Simulation summary

With PET-MAD-S 1.6 (machine-learned potential), we obtain for the V(Si)^× defect (next to 1 Mo, 5 Si and 4 Ti) in TiWMo2Si8 in P4/mmm (48-atom supercell, elemental reference states) a formation energy of 1.93 eV.